Simulation summary

formula  symmetry  system  theory  remark  result
Ir3Pd  Pm-3m  -  DFT-PBEsol  -  B_0 337 GPa
SnSi7C4Ge4  P3m1  -0.8% biaxial strain in the (0001) plane  DFT-PBEsol  -  strain along the (0001) plane normal 0.493 %
trigonal PtCo₂Si₆  P3̄m1  -  PET-OMat-S (machine-learned potential)  -  lowest ω_opt(Γ) (< 0 if imaginary) 71.81 cm^-1
trigonal CdZnO₂  P3m1  ε = +2% along [0001], all other strain components zero  DFT-PBEsol  -  nearest-neighbor distance averaged over all atoms 2.030 Å; shortest Zn–neighbor distance in the first coordination shell 1.952 Å; longest Zn bond length in the first coordination shell 2.042 Å
orthorhombic Ca₂GaSb  Amm2  -  LAK  -  formation energy -0.7 eV/atom
orthorhombic TiCr₂MoN₄  Pmm2  -  DFT-PBEsol  doubtful: the average over energy may be far from the value at the Fermi level itself, and can even change the other way  DOS within ~0.2 eV of E_F 0.451 states/eV per atom
orthorhombic GeSi₂O₆  C222  (001) plane strained biaxially by +3%, remaining dimensions unchanged  DFT-PBEsol  doubtful  orientationally averaged effective hole mass (harmonic average) 2.946 mₑ
tetragonal CdZnSe₂  P4̄m2  biaxially strained by +3% in the (001) plane  DFT (LDA)  -  orientationally averaged effective hole mass (harmonic average) 0.137 mₑ